{"compound": "TlAg2Cu2Na7As4", "space_group": "P1", "method": "DFT-HSE06", "calculated bandgap energy [eV]": 0.88}
{"compound": "TiNiH3", "space_group": "Cmcm", "method": "DFT-r2SCAN", "calculated bandgap energy [eV]": 0.00}
{"compound": "PaCaSb2", "space_group": "I41/amd", "method": "DFT-r2SCAN", "calculated bandgap energy [eV]": 0.00}
{"compound": "Zr2AlSi3", "space_group": "Amm2", "method": "DFT-r2SCAN", "calculated bandgap energy [eV]": 0.00}